Calculated properties

1. MoS<sub>3</sub>SeW in P3m1, at 1 GPa: GFN1-xTB (tight binding) (remark: doubtful: it relaxed to a cell whose proportions differ from the given one's by over 8%) volume per atom 17.4 Å³/atom
2. As1 Cs1 P2 Zn4 in P4/mmm, tetragonal: DFT-r2SCAN volume per atom 22.1 Å³/atom
3. InGa2N2As in P3m1, at 10 GPa: DFT-HSE06 volume per atom 15.1 Å³/atom
4. Si3C in Pmn21: GFN1-xTB (tight binding) volume per atom 16.1 Å³/atom